DFT results

1. Si2=N• dangling bond near the Si3N4/Si(001) interface, 0.4 Å into the Si from interface 1, total charge 0, reaction: N• + H2 → N-H + H: r2SCAN (remark: one path at one site in one model; the released atom ends up bonded, not free; not checked against measurements) reaction energy from separated reactants to separated products 0.79 eV
2. an N dangling bond (backed by two Si) near the interface of Si3N4 on the polar faces of GaN, 1.8 Å into the amorphous Si3N4 from interface 2, the N face, (000-1), of GaN against Si3N4, total charge 0, reaction: among the atoms of N• + H2, a step that breaks N-H and N-H and forms N-H: r2SCAN+rVV10 (remark: one path at one site in one model; not checked against measurements) reaction energy from separated reactants to separated products -0.04 eV
3. arsenic dangling bond with two Ga back-bond neighbors near the interface between Al2O3 and As-terminated GaAs(001), 0.7 Å into the GaAs from interface 1, the upper As-terminated (001) face of GaAs against Al2O3, total charge 0, reaction: among the atoms of As• + HF, a step that breaks As-As, O-Al and F-H and forms As-H, As-As and Al-F: r2SCAN (remark: one path at one site in one model; may include a change elsewhere in the stack; not checked against measurements) reaction energy from separated reactants to separated products 0.00 eV
4. silicon dangling bond with two Si neighbors and one O neighbor, near the interface between Si(001) and SiO2, 1.2 Å into the Si from interface 1, total charge 0, reaction: Si• + HCl → Si-Cl + H: HSE06 (remark: one path at one site in one model; the released atom ends up bonded, not free; an end point may not be fully relaxed; not checked against measurements) reaction energy from separated reactants to separated products 0.28 eV
5. Si2N2O on Si(001), Si dangling bond (backed by three Si, a centre of the Pb family) near the interface, 0.8 Å into the Si from interface 1, total charge 0, reaction: Si• + H2 → Si-H + H: RPBE (remark: one path at one site in one model; the released atom ends up bonded, not free; an end point may not be fully relaxed; the same calculation in HSE06 missed its lab check) reaction energy from separated reactants to separated products 1.58 eV
6. unsaturated Si bond on an Si atom bonded to one Ge, one O and one Si near the interface of HfO2/SiO2 on Si0.75Ge0.25(001) with the in-plane lattice constant of Si, 0.6 Å into the Si0.75Ge0.25 from interface 1, the upper (001) face of Si0.75Ge0.25 against SiO2, total charge 0, reaction: Si• + HCl → Si-Cl + H: HISS (remark: one path at one site in one model; the released atom ends up bonded, not free; an end point may not be fully relaxed; not checked against measurements) reaction energy from separated reactants to separated products 0.65 eV